Computed values

formula	case	theory	remark	result
CH3 adsorbed on Ru(0001) already carrying 5.9 Cl adatoms per square nanometre	1.02 nm² cell	r2SCAN+rVV10//rev-vdW-DF2	the same calculation in rev-vdW-DF2 missed its lab check on clean surfaces	adsorption energy E_ads (negative = bound) -1.98 eV; change in adsorbate binding energy from the clean surface (positive = weakened, negative = strengthened) 0.49 eV
HBr/α-cristobalite SiO2(101) with 4.9 NH2 nm⁻²	coverage 0.61 per nm², intact	HSE06-D3//r2SCAN+rVV10	not checked against measurements; the surface is metastable, as it has a lower form; at best metastable, as a reacted form is lower in r2SCAN+rVV10	adsorption energy (negative if bound) -0.45 eV
CF4 adsorbed on bare bixbyite Y2O3(111)	coverage 0.52 per nm², intact	r2SCAN+rVV10	not checked against measurements	adsorption energy (negative if bound) -0.42 eV
NO adsorbed on fluorinated anatase TiO2(101), with 5.2 terminal F and 5.2 bridging F per nm²	coverage 0.86 per nm², intact	rev-vdW-DF2//r2SCAN+rVV10	not checked against measurements; the gap nearly closes, so it's sensitive to the cell and method	adsorption energy (negative if bound) -0.47 eV
ZnEt2 adsorbed on Cu(100), with half a layer of Cl in fourfold hollows (c(2×2))	coverage 0.99 per nm², intact	vdW-DF2	not checked against measurements	adsorption energy (negative if bound) -0.53 eV
MeSH adsorbed on bare monoclinic ZrO2(-111)	coverage 0.75 per nm², intact	rev-vdW-DF2//r2SCAN+rVV10	not checked against measurements; at best metastable, as a reacted form is lower in r2SCAN+rVV10	adsorption energy (negative if bound) -0.93 eV
O2 on the (0001) face of β-Si3N4 with surface densities of 6.0 nm⁻² Cl and 6.0 nm⁻² NH	coverage 0.67 per nm², intact	rev-vdW-DF2//r2SCAN+rVV10	not checked against measurements	adsorption energy (negative if bound) -0.08 eV
SiH2(NHtBu)2 adsorbed on a free monolayer of WSe2	coverage 0.66 per nm², intact	ωB97M-V//r2SCAN+rVV10	not checked against measurements	adsorption energy (negative if bound) -0.80 eV
SiH3(NMe2) adsorbed on 4H-SiC(000-1), with one H on each top C atom	coverage 1.02 per nm², intact	ωB97M-V//r2SCAN+rVV10	not checked against measurements	adsorption energy (negative if bound) -0.48 eV
RuO4-adsorbed hydroxylated bixbyite In2O3 (111) surface, 3.4 bridging OH groups/nm²	coverage 0.56 per nm², intact	RPBE-D3//r2SCAN+rVV10	not checked against measurements	adsorption energy (negative if bound) -0.63 eV
Mo(CO)6 adsorbate on tetragonal MoSi2(112) (Si termination) precovered with CH3 at 4.8 nm⁻²	1.65 nm² cell	rev-vdW-DF2	this method missed its lab check on clean surfaces	adsorption energy E_ads (negative = bound) -0.32 eV
Al(C2H5)3 on the Al/Sc-terminated (111) surface of Al3Sc at an initial N(CH3)2 coverage of 3.4 nm⁻²	1.16 nm² cell	r2SCAN+rVV10//rev-vdW-DF2	the same calculation in rev-vdW-DF2 missed its lab check on clean surfaces	adsorption energy E_ads (negative = bound) -0.61 eV